Simulation summary

Crystal, Space group, Case, Functional, Remark, γ_surf [J m-2]
RhCo4Pt3(010) slab, #12, film thickness 4.0 Å, MACE-MPA-0 (machine-learned potential), -, 2.17
Sr5Ga2, C2/c, "(001) surface, 4.0 Å film", HSE06, doubtful: it includes the strain energy of another functional's geometry, 0.48
Ga5P2As2Sb(100) slab, #5, film thickness 4.5 Å, HISS, doubtful: it includes the strain energy of another functional's geometry, 1.42
CsTaSBr4(100) slab, #5, film thickness 11.3 Å, r²SCAN, doubtful: it includes the strain energy of another functional's geometry, 0.04
Ti3Ru(010) slab, #63, film thickness 4.4 Å, r2SCAN+rVV10+SOC, doubtful: it includes the strain energy of another functional's geometry, 2.35
CoAg3Cu2(100) slab, #12, film thickness 12.3 Å, MACE-MPA-0 (machine-learned potential), -, 0.98
YRuSn3, I4mm, "(100) surface, 4.7 Å film", HSE06, doubtful: it includes the strain energy of another functional's geometry, 0.83
HPN2(100) slab, #19, film thickness 9.3 Å, LDA, doubtful: it includes the strain energy of another functional's geometry, 2.20
hexagonal PdTe(11-20) slab, -, film thickness 12.5 Å, vdW-DF3-opt1, -, 0.70
ScRu2Ga2(100) slab, #127, film thickness 10.6 Å, MACE-MPA-0 (machine-learned potential), -, 1.92
SrGeF6(11-20) slab, #166, film thickness 7.1 Å, HSE06, -, 0.16
Ir3InAl2, P4/mmm, "(110) surface, 10.5 Å film", r²SCAN, -, 2.00
Ba4As2O(100) slab, #107, film thickness 7.6 Å, r²SCAN, -, 0.66
LaCuCoP2(100) slab, #119, film thickness 3.9 Å, rMS-RPBEl, doubtful: it includes the strain energy of another functional's geometry, 1.00
MnP-type IrSi(010) slab, -, film thickness 9.7 Å, GGA-PBEsol, -, 2.16
Co2Cu2Al(001) slab, #139, film thickness 7.1 Å, GGA-PBEsol, -, 1.90